Formula; Space group; System; Functional; Remark; Specific surface energy [J/m2]
Fe2Co2Al; #166; (0001) surface plane, 12.4 Å thick layer; MACE-MPA-0 (machine-learned potential); -; 2.63
V10Mo; #12; (001) surface plane, 16.8 Å thick layer; r2SCAN+SOC; doubtful: it includes the strain energy of another functional's geometry; 3.10
SrN; #12; (001) surface plane, 13.3 Å thick layer; DFT-PBEsol; -; 0.56
Ba4Sr3Ca2; C2/m; (010) surface, 6.7 Å film; DFT (r2SCAN); -; 0.36
TaMoFe4; P-3m1; (10-10) surface, 4.0 Å film; PET-OMat-S (machine-learned potential); -; 2.84
In3Ga2P4Sb; #160; (11-20) surface plane, 4.1 Å thick layer; r2SCAN+SOC; -; 0.44
Ge3C; #166; (11-20) surface plane, 5.4 Å thick layer; DFT (LDA); doubtful: it includes the strain energy of another functional's geometry; 0.68
Ba2AuP; #166; (11-20) surface plane, 18.5 Å thick layer; WC; doubtful: it includes the strain energy of another functional's geometry; 0.58
PdAu4In; #12; (100) surface plane, 8.7 Å thick layer; DFT (LDA); doubtful: it includes the strain energy of another functional's geometry; 1.67
TaMo2C; #194; (11-20) surface plane, 6.0 Å thick layer; hybrid DFT (HSE06); doubtful: it includes the strain energy of another functional's geometry; 3.00
PdNi4Cu4; #139; (110) surface plane, 10.7 Å thick layer; EAM (force field); -; 1.76
HfNiP; Pnma; (010) surface, 5.5 Å film; rev-vdW-DF2; doubtful: it includes the strain energy of another functional's geometry; 2.33